Calculated properties

[DFT (PBEsol)] NiSi2 (Fm-3m), added Pt atom, having taken the site of one Ni, which it pushed off (remark: not checked against measurements; the real crystal may never be dilute in its defects): relative formation energy of Pt (most stable site = 0) under extreme Ni-rich conditions, at which a native defect forms at no energy cost = 2.00 eV, relative formation energy of Pt (most stable site = 0) under extreme Si-rich conditions, at which a native defect forms at no energy cost = 3.03 eV, relative formation energy of Pt (most stable site = 0) at chemical potentials midway between the two limits = 2.32 eV